{"compound": "(001) face of HfO₂ in the monoclinic P21/c phase", "system": "with water at a chemical potential of -1.0 eV from a free molecule's energy at 0 K, lowest termination found", "method": "r2SCAN+rVV10", "remark": "this method missed its lab check", "surface energy [J/m²]": 1.18}